Computed values

According to DFT-HSE06, Cd2SnSiP4 [I-4] (-1.2% biaxial strain in the (110) plane) has a calculated minimum direct energy gap of 2.047 eV.